1. monoclinic P21/c HfO₂ with 6.25% cation-site In doping and 1.56% of O sites vacant for charge compensation, zero stress, one Hf₃₀In₂O₆₃ special quasirandom structure (SQS): DFT-HSE06 direction-averaged clamped-strain static permittivity 16.7, lowest eigenvalue of the clamped static dielectric tensor 14.2, intermediate principal clamped static permittivity ε^S 17.4, largest principal static relative permittivity ε^S 18.7
2. 4H-SiC, gallium-hydrogen pair (Ga_{Si}–Hᵢ), 4H structure, charge state 0, defect point group C1: DFT-r2SCAN d(H–C) at the defect 1.098 Å, total spin magnetic moment 0 μB
3. trimethyl(pyrrolidino)silane adsorbed on amorphous SiO2 with 4.1 F per nm², coverage 0.69 per nm², intact: ωB97M-V//r2SCAN+rVV10 (remark: not checked against measurements; one small patch, and a learned potential made the glass; the surface is metastable, as it has a lower form) adsorption energy (negative if bound) -0.76 eV
4. underdense amorphous InGaZnO₄ of density 5.53 g/cm³, O atom (bonded to 3 In and 1 Zn; 3.99 Å from the defect) at interstitial H (charge -1; as a hydroxyl; nearest metals Ga at 2.4 Å, Zn at 2.5 Å, Zn at 2.5 Å, Zn at 2.9 Å and Ga at 3.1 Å): DFT-r2SCAN (remark: such values missed their lab check; a learned potential made the glass; it may ionize in a larger cell; metals trap two of the electrons, and in HSE06 such forms are almost never as stable as charge +1; includes a lasting rearrangement of the glass) ¹⁷O QCC (C_Q) 2.16 MHz, asymmetry parameter η of the electric field gradient tensor 0.59
5. the aqueous cleavage of the Si-C bond of Si(OH)3-CH2CH2SiH3 (a cluster model of SiC or SiCO) by acid hydrolysis with H3O⁺, 3 further explicit waters, etchant at 1 mol/L, dissociative path: ωB97M-V/SMD//B3LYP-D4 (remark: this method missed its lab check; probably too high, as the hydronium must stay beside the bond) electronic energy of the entrance-channel complex relative to the separated-reactant asymptote -40.9 kJ mol⁻¹, electronic energy of the first transition state relative to the separated reactants (Si-C breaks and 2 H transfers) 140.9 kJ/mol, electronic energy of the intermediate relative to the separated reactants (with the bond broken and nothing in its place) 43.6 kJ/mol, E_el(product complex) − E_el(separated reactants) -122.9 kJ mol⁻¹
6. gaseous Al(GeH3)Cl2, name: dichloro(germyl)aluminium: ωB97X-D3(BJ) Al–Ge separation 2.435 Å, aluminum–chlorine distance (centre to ligand) 2.086 Å, Cl–Al–Cl valence angle 117 degrees, smallest chlorine–aluminum–germanium angle 121 degrees, maximum Cl-Al-Ge angle 122 degrees
7. cubic BN (space group F4̄3m, no. 216), missing nitrogen atom (v_{N}), charge +1, atom: B with 3 N at 1.52 Å, 1.7 Å from the defect: PBEsol ΔSCF on r2SCAN geometries (remark: such values missed their lab check, which had only other elements) B 1s core-level shift relative to the perfect crystal 0.30 eV
8. gaseous Rh(MeCp)2, name: bis(methylcyclopentadienyl)rhodium: ωB97M-V//ωB97X-D3(BJ) (remark: not checked against measurements; a ground state's spin is unsure) EA_ad 0.21 eV, anion vertical detachment energy 0.92 eV